Calculated properties

When ReAlGe (I4mm) is calculated with r2SCAN+rVV10, the D$_{calc}$ is 11.20 g/cc, the decomposition energy (negative if stable) is -42 meV atom⁻¹ and the cohesive energy per atom is 5.54 eV atom⁻¹.
We ran DFT (r2SCAN) on orthorhombic CaPtSi$_2$ (Cmcm) and found that its rigidity modulus is 45 GPa and its elastic modulus is 118 GPa.
When rhombohedral K$_2$As (R$\bar{3}$m) is calculated with r2SCAN+rVV10, the D$_{calc}$ is 2.58 g/cc, the decomposition energy (negative if stable) is 21 meV atom⁻¹ and the cohesive energy per atom is 2.13 eV atom⁻¹.
We ran r2SCAN+rVV10 on the (310) surface of AgPS (I-4) (remark: perhaps lowered by a distortion) and found that its surface energy per unit area is 0.28 J/m².
When an orthorhombic MgSnN$_2$(120) slab (Pna2$_1$) is calculated with DFT (r2SCAN), the ionization energy is 4.67 eV.
We ran r2SCAN+rVV10 on Tb2Ni2Sn (P4/mbm) (remark: 4f moments left out) and found that its magnetic moment is 0.00 μ_B/atom.
We ran DFT (r2SCAN) on orthorhombic Hf$_2$Zr$_2$O (Cmce) and found that its D$_{calc}$ is 9.86 g/cc, its decomposition energy (negative if stable) is 15 meV atom⁻¹, its cohesive energy per atom is 6.59 eV atom⁻¹ and its D(E$_F$) is 0.47 per eV per atom.
We ran DD-RSH-CAM with spin-orbit coupling on tetragonal Y$_2$O$_2$Te (I4/mmm) and found that its calculated VBM–CBM gap is 1.91 eV.
When an orthorhombic ErWC$_2$(101) slab (Pnma) is calculated with DFT (r2SCAN), the r2SCAN-calculated hydrogen adsorption energy ΔE_H is -1.25 eV.
When triclinic CaSi$_7$P$_{10}$ (P1) is calculated with DD-r2SCANH, the minimum direct energy gap less the fundamental gap with the dielectric-dependent hybrid DD-r²SCANH is 0.12 eV.
We ran DFT (r2SCAN) on tetragonal Ta$_3$Nb$_5$ (P4/mmm) and found that its magnetic moment is 0.00 μ_B/atom.
We ran r2SCAN+rVV10 on triclinic In$_{24}$RuAs$_7$Se$_{24}$ (P1) and found that its formation energy per atom is -0.52 eV atom⁻¹.
When an orthorhombic Y$_2$TiN(105) slab (Immm) is calculated with DFT (r2SCAN), the surface energy per unit area is 1.19 J/m².
We ran hybrid DFT (HSE06) on Pb2P2O7 (P-1) (remark: without LO-TO splitting) and found that its highest-frequency Γ mode without LO–TO splitting is 1144 1/cm.
When rh-In$_2$O$_3$ is calculated with derived from HSE06, and from the study of doping limits (r2SCAN, against HSE06's band edges), the energy span from the hole-doping limit to the electron-doping limit is 3.96 eV.
We ran r2SCAN+U on triclinic YZn$_{15}$V$_{16}$O$_{48}$ (P1) and found that its formation energy per atom is -2.22 eV atom⁻¹.